First-principles data

1. P21/m AuAl(010) under a thin melt-quenched Al2O3 layer, layer of 50 atoms per nm², mean of 2 samples, 160 Å² surface cell, cell with β = 92°: DFT-r2SCAN (remark: not checked against measurements; a learned potential made the layer; a wider cell would probably scatter more) fraction of reflected electrons with conserved in-plane wavevector 0.40, fraction of electrons reflected into a different band 0.55
2. hcp Ru(10-11) with one adsorbed F atom per cell, cut with its top layer 0.34 Å above the next, 105 Å² surface cell: DFT-r2SCAN (remark: not checked against measurements) fraction of reflected electrons with conserved in-plane wavevector 0.83, fraction of electrons reflected into a different band 0.56
3. Ta adatom on bcc W(100), one per surface cell, 161 Å² surface supercell: DFT-r2SCAN (remark: not checked against measurements; the bare face reconstructs in this cell) fraction of reflected electrons with conserved in-plane wavevector 0.62, fraction of electrons reflected into a different band 0.35
4. fcc Cu(110) with 3.7 × 10¹⁴ O atoms/cm², randomly deposited and annealed, average of 2 samples, 108 Å² surface supercell: DFT-r2SCAN (remark: not checked against measurements) fraction of reflected electrons with conserved in-plane wavevector 0.35, fraction of electrons reflected into a different band 0.00